When CdFeRh4Al2 (P4/mmm) is calculated with optB88-vdW (remark: doubtful: it includes the strain energy of another functional's geometry), the formation energy is -0.5 eV atom⁻¹.
We ran DD-r2SCANH+SOC on C7H8O2Te (P-1, no. 2) and found that its calculated smallest direct gap is 4.397 eV.